Simulation summary

Calculations on monoclinic Ag₂GeTe₃ (010) in Cc (t_film = 6.7 Å) with PBEsol yield an EA of 4.98 eV.

Calculations on triclinic InCsBr₃ (010) in P-1 (t_film = 7.5 Å) with HSE06 yield an EA of 2.48 eV.

Calculations on the (101) face of tetragonal tricalcium aluminate (Ca₃Al₂O₆) in I4/mmm (t_film = 7.2 Å) with HISS yield an EA of 1.54 eV.

With LDA, we obtain for a two-dimensional crystal of monoclinic In₂Bi₂Sb₂Te₉ in C2/m (2 monolayers) an EA of 5.02 eV.

With HISS, we obtain for the (100) surface of BaCoO3 in Cmcm (8.5 Å film) (remark: doubtful) an EA of 4.67 eV.

With LDA, we obtain for the (11-20) surface of Sc4C2SSe in P-6m2 (6.9 Å film) an EA of 3.57 eV.

Calculations on the (110) face of orthorhombic aluminium selenide (Al₂Se₃) in Imm2 (t_film = 7.3 Å) with HSE03 yield an EA of 3.58 eV.

With r²SCAN, we obtain for the (001) surface of SbP5 in P21/m (5.4 Å film) an EA of 4.42 eV.

Calculations on rhombohedral ordered AlP₀.₅Sb₀.₅ (11-20) in R3m (t_film = 10.3 Å) with r2SCAN+D3(BJ)-ATM+SOC yield an EA of 4.43 eV.

Calculations on a sheet of HfSn3S5Se3 in Pm (2 layers) with optB88-vdW yield an EA of 5.94 eV.

With HSE06+D3, we obtain for a two-dimensional crystal of monoclinic SnCd₂Br₆ in C2/m (layer count 1) an EA of 3.35 eV.

Calculations on the (100) surface of Al6PAs5 in C2 (17.9 Å film) with r2SCAN+D3(BJ) yield an EA of 4.35 eV.

With HSE06, we obtain for tetragonal CoCu₂Sr₂O₂Se₂ (100) in I4/mmm (t_film = 7.8 Å) (remark: doubtful) an EA of 2.96 eV.

Calculations on scheelite-type cesium pertechnetate (001) (t_film = 10.4 Å) with HLE16 yield an EA of 5.63 eV.

Calculations on a (11-20) film of MgCu2Se2 (about 8 Å thick (on the ordered crystal's own axes), with S for the outermost Se) with mBEEF yield an EA of 3.74 eV.

Calculations on the (110) surface of Sr3BeN2O in P4/mmm (10.6 Å film) with BEEF-vdW yield an EA of 2.35 eV.

With r2SCAN+D3(BJ), we obtain for a sheet of Zr2Se3Te in C2/m (2 layers) an EA of 5.10 eV.

Calculations on orthorhombic HgBeS₂ (100) in Pna2₁ (t_film = 16.0 Å) with PBEsol yield an EA of 4.33 eV.

With HSE06, we obtain for the (010) surface of Tl2Cu2HfSe4 in C2/m (3.8 Å film) an EA of 3.77 eV.

Calculations on triclinic NaIBr₃ (100) in P-1 (t_film = 11.1 Å) with PBEsol yield an EA of 4.80 eV.

Calculations on a sheet of CoTeI in C2/m (2 layers) with r2SCAN+rVV10 yield an EA of 4.32 eV.

With LDA, we obtain for a two-dimensional crystal of orthorhombic ordered GaSe₀.₇₅S₀.₂₅ in Pmc2₁ (layer count 1) (remark: doubtful) an EA of 4.22 eV.

With HSE12s, we obtain for the (110) surface of ZrCuGaSe3 in Cmcm (10.8 Å film) an EA of 4.15 eV.

Calculations on cubic FeYF₆ (001) in Fm-3m (t_film = 8.2 Å) with HISS yield an EA of 4.93 eV.